First-principles data

RuSeTe (P213), (001) surface, 9.2 Å film | HSE06 hybrid DFT | average nearest-neighbour interatomic distance 2.482 angstrom | film thickness measured between the outermost atomic centers 7.706 angstrom | minimum atomic pair distance r_min 2.380 angstrom
xenotime-type holmium arsenate, (1 1 0) surface, 5.0 Å film | GGA-PBEsol | average nearest-neighbour interatomic distance 1.792 angstrom | film thickness measured between the outermost atomic centers 4.441 angstrom | minimum atomic pair distance r_min 1.687 angstrom
VNiGa2 (#123), (1 1 0) surface, 5.7 Å film | r2SCAN meta-GGA (remark: doubtful) | average nearest-neighbour interatomic distance 2.504 angstrom | film thickness measured between the outermost atomic centers 4.125 angstrom | minimum atomic pair distance r_min 2.420 angstrom
Au6CuIn2 (P42/mnm), (001) surface, 8.0 Å film | r2SCAN meta-GGA | average nearest-neighbour interatomic distance 2.714 angstrom | film thickness measured between the outermost atomic centers 7.118 angstrom | minimum atomic pair distance r_min 2.576 angstrom
LaYBi (#129), (1 0 0) surface, 6.9 Å film | r2SCAN meta-GGA | average nearest-neighbour interatomic distance 3.276 angstrom | film thickness measured between the outermost atomic centers 5.038 angstrom | minimum atomic pair distance r_min 3.203 angstrom
SrLa7 (#71), (1 0 0) surface, 9.2 Å film | r2SCAN meta-GGA | average nearest-neighbour interatomic distance 3.573 angstrom | film thickness measured between the outermost atomic centers 8.292 angstrom | minimum atomic pair distance r_min 3.411 angstrom
CuGe2P3 (Cc), (010) surface, 11.3 Å film | r2SCAN meta-GGA | average nearest-neighbour interatomic distance 2.252 angstrom | film thickness measured between the outermost atomic centers 9.687 angstrom | minimum atomic pair distance r_min 2.198 angstrom
Ba2PdGa2 (#12), (0 1 0) surface, 8.6 Å film | GGA-PBEsol | average nearest-neighbour interatomic distance 2.801 angstrom | film thickness measured between the outermost atomic centers 7.116 angstrom | minimum atomic pair distance r_min 2.439 angstrom
LiInSe2 (R-3m), (10-10) surface, 5.6 Å film | GGA-PBEsol | average nearest-neighbour interatomic distance 2.576 angstrom | film thickness measured between the outermost atomic centers 5.566 angstrom | minimum atomic pair distance r_min 2.418 angstrom
Ca6Mg2O (#225), (1 1 1) surface, 17.5 Å film | r2SCAN meta-GGA | average nearest-neighbour interatomic distance 2.706 angstrom | film thickness measured between the outermost atomic centers 14.60 angstrom | minimum atomic pair distance r_min 2.434 angstrom
Ti2VSe6 (#12), atomically thin sheet, 2 layers | rVV10 | average nearest-neighbour interatomic distance 2.556 angstrom | thickness t measured between outermost atomic centres 9.475 angstrom | average interlayer spacing 6.326 angstrom
Co2Cu5 (#166), (11-20) surface, 5.0 Å film | r2SCAN meta-GGA | average nearest-neighbour interatomic distance 2.405 angstrom | film thickness measured between the outermost atomic centers 3.630 angstrom | minimum atomic pair distance r_min 2.327 angstrom
Sr3NiAg (#12), (1 1 0) surface, 12.0 Å film | r2SCAN meta-GGA | average nearest-neighbour interatomic distance 2.842 angstrom | film thickness measured between the outermost atomic centers 11.45 angstrom | minimum atomic pair distance r_min 2.223 angstrom
TiCo2Sn (#123), (1 1 0) surface, 8.7 Å film | GGA-PBEsol | average nearest-neighbour interatomic distance 2.450 angstrom | film thickness measured between the outermost atomic centers 7.160 angstrom | minimum atomic pair distance r_min 2.374 angstrom
La2PdGa (P4/mmm), (110) surface, 7.7 Å film | r2SCAN meta-GGA | average nearest-neighbour interatomic distance 3.112 angstrom | film thickness measured between the outermost atomic centers 5.195 angstrom | minimum atomic pair distance r_min 2.907 angstrom
Mn5Ir (#189), (10-10) surface, 11.3 Å film | GGA-PBEsol | average nearest-neighbour interatomic distance 2.371 angstrom | film thickness measured between the outermost atomic centers 9.816 angstrom | minimum atomic pair distance r_min 2.216 angstrom
Ag4CuS2 (#166), (0001) surface, 14.2 Å film | r2SCAN meta-GGA | average nearest-neighbour interatomic distance 2.488 angstrom | film thickness measured between the outermost atomic centers 11.75 angstrom | minimum atomic pair distance r_min 2.243 angstrom
MgInSnBi (#99), (1 1 0) surface, 7.3 Å film | r2SCAN meta-GGA | average nearest-neighbour interatomic distance 3.118 angstrom | film thickness measured between the outermost atomic centers 4.959 angstrom | minimum atomic pair distance r_min 3.031 angstrom
In3Al2PN3As (Pm) | r2SCAN meta-GGA | average nearest-neighbour interatomic distance 2.126 angstrom | mean N NN distance 2.001 angstrom | mean P NN distance 2.329 angstrom
Hf6ZnSn2 (P-62m), (10-10) surface, 6.6 Å film | r2SCAN meta-GGA | average nearest-neighbour interatomic distance 2.806 angstrom | film thickness measured between the outermost atomic centers 4.734 angstrom | minimum atomic pair distance r_min 2.634 angstrom
ScPd2Sn (#194), (10-10) surface, 7.7 Å film | r2SCAN meta-GGA | average nearest-neighbour interatomic distance 2.652 angstrom | film thickness measured between the outermost atomic centers 6.142 angstrom | minimum atomic pair distance r_min 2.611 angstrom
ordered Hf0.5Zr0.5Zn2 (#71), (1 0 0) surface, 4.3 Å film | r2SCAN meta-GGA | average nearest-neighbour interatomic distance 2.786 angstrom | film thickness measured between the outermost atomic centers 2.680 angstrom | minimum atomic pair distance r_min 2.780 angstrom
Sc4FeCo3 (#139), (1 0 0) surface, 10.8 Å film | r2SCAN meta-GGA | average nearest-neighbour interatomic distance 2.623 angstrom | film thickness measured between the outermost atomic centers 9.186 angstrom | minimum atomic pair distance r_min 2.510 angstrom
UPt3 (P63/mmc), (10-10) surface, 9.8 Å film | GGA-PBEsol | average nearest-neighbour interatomic distance 2.770 angstrom | film thickness measured between the outermost atomic centers 7.994 angstrom | minimum atomic pair distance r_min 2.725 angstrom